Crystal, Symmetry, Case, Functional, Remark, Result, experiment
tetragonal Cu1 Hf4 Rh1, P4/mmm, "point defect Fe(Cu), 1 in 4", SG4, -, density of states within about 0.4 eV of the Fermi level 0.854 states/eV per atom, -
trigonal Br6 Li1 Rb2 Rh1 (10-10) surface, P-3m1, 12.6 Å film, hybrid DFT (HSE06), -, mean distance to the nearest neighbour 2.707 Å; distance between the film's outermost nuclei 10.49 Å; shortest distance between two atoms 2.493 Å, -
orthorhombic ordered Cd0.2Hg0.2Zn0.6Se, Imm2, -, DFT-LDA, doubtful: it includes the strain energy of another functional's geometry, formation energy -0.52 eV/atom, -
tetragonal ordered RuGe0.2Si0.8, P4/mmm, -, DFT (PBEsol), -, calculated band gap 0.00 eV, -
rhombohedral Ca1 Ni4 O8, R-3m, "point defect P(O) (site 2 of 2), 12.5% P", N12-SX, -, net spin moment of the cell 1 μB, -
orthorhombic Al3 Pd1, Pnma, "point defect Sn(Al) (9-fold site), 1 in 24", SOGGA11, doubtful: it includes the strain energy of another functional's geometry, substitution energy 0.45 eV, -
orthorhombic Be1 S3 Zn2, Imm2, -, hybrid DFT (HSE06), -, calculated widest gap near the Fermi level 4.122 eV; calculated gap between filled and empty levels 4.122 eV, -
L12 Mg3In, -, -, DFT (r2SCAN), -, bulk modulus 46 GPa, -
tetragonal Ir5 Mg1 W4, P4/mmm, -, PET-OMAD-S (machine-learned potential), -, bulk modulus 263 GPa, -
triclinic Co1 Mg1 Zn11, P-1, "neutral point defect V(Zn) (next to 1 Co, 1 Mg and 12 Zn), 26-atom cell", v2-sregTM, doubtful: a label or description may not fit the structure that was computed, density of states within about 0.4 eV of the Fermi level 0.336 states/eV per atom, -
orthorhombic ordered In0.5Ga0.5As0.5Sb0.5, Pmm2, "neutral point defect As(Ga) (site 1 of 3), 24-atom cell, from the pure elements", DFT (PBEsol), -, formation energy 1.47 eV, -
tetragonal Ag2 Ga1 Ge1 Sr1, I4mm, -, OFR2, -, density of states within about 0.2 eV of the Fermi level 0.394 states/eV per atom, -
scheelite-type LuVO4 (101) surface, I4_1/a, 13.5 Å film, WC, -, ionization energy 5.94 eV, -
orthorhombic Se8 Ta1 W3, Pmm2, -, r2SCAN+rVV10, -, calculated band gap 0.00 eV, -
orthorhombic Al2 O5 Si1, Pnnm, "point defect In(Si), 1 in 4", hybrid DFT (HSE06), -, calculated widest gap near the Fermi level 3.126 eV; calculated gap between filled and empty levels 2.916 eV; net spin moment of the cell 1 μB; largest spin moment on one atom 0.535 μB, "undoped Al2 O5 Si1 (andalusite, Pnnm): band gap 9.2 eV (300 K, normal-incidence specular reflectance)"
orthorhombic Ir1 Zr1 (001) surface, Cmcm, 8.6 Å film, HISS, -, work function 4.28 eV, -
tetragonal Bi1 Sb1 Ti2 Zr2 (100) surface, I4mm, 7.9 Å film, HLE17, -, calculated band gap 0.00 eV, -
SrCa2Mg2Ga2, R-3m, -, PET-OMat-S (machine-learned potential), -, volume 28.6 Å³/atom, -
Cu1 Li2 Sn2, -, "(001) film, about 10 Å thick, with In for the outermost Li", DFT (r2SCAN), doubtful, density of states within about 0.2 eV of the Fermi level 0.415 states/eV per atom, -
BaVO3Cl, Pnma, "S substituting for Cl, 1 in 8", DFT (r2SCAN), -, substitution energy 3.32 eV, -
ZrGe2Si3N8, Imm2, "neutral Zr-on-Ge antisite, 28-atom cell, from the pure elements", optPBE-vdW, doubtful: it includes the strain energy of another functional's geometry, formation energy -2.11 eV, -
Ga4Al6P2Sb3As5, C2, -, hybrid DFT (HSE06), -, energy of mixing from Ga2Al3PAs4 and Ga2Al3PSb4 in the Imm2 structure 17.99 meV/atom, -
trigonal Hf2 S8 Sn1 Ti1, P3m1, "neutral point defect V(S) (site 8 of 8), 36-atom cell", rVV10, doubtful, calculated widest gap near the Fermi level 0.325 eV, -
tetragonal Mg1 Pd1 Ti1, P4/nmm, "point defect Ta(Ti), 1 in 8", r2SCAN+D3(BJ), -, density of states within about 0.4 eV of the Fermi level 0.503 states/eV per atom, -